{"compound": "Li₃BiS₃", "space_group": "No. 11", "method": "r2SCAN+rVV10", "CBM effective mass [m0]": 0.34}
{"compound": "Hg₈Sb₃O₄F₁₅", "space_group": "No. 2", "method": "HSE06", "computed band gap [eV]": 3.18}